Within r2SCAN with the gap of HSE06, with independent particles, Sc7Sb9S24 (P1) (gap: HSE06, wavelength: 1310, height: 262) is found to have a highest principal refractive index at 1310 nm of 3.22.
MgZn4Se5 (P3m1) was studied in r2SCAN with the gap of HSE06, with independent particles, where its highest principal refractive index at 1310 nm equals 2.40.
MgGeSe2 (R-3m) was studied in r2SCAN with the gap of HSE06, with independent particles, where its highest principal refractive index at 1310 nm equals 3.52.
InGa2Al10Sb11As2 (C2) was studied in r2SCAN with the gap of HSE06, with independent particles, where its highest principal refractive index at 1310 nm equals 3.34.
Within r2SCAN with the gap of HSE06, with independent particles, YSbSe3 (Pnma) is found to have a highest principal refractive index at 1310 nm of 3.50.
LaYSb2Se6 (P21/c) (gap: HSE06, wavelength: 1310, height: 262) was studied in r2SCAN with the gap of HSE06, with independent particles, where its highest principal refractive index at 1310 nm equals 3.36.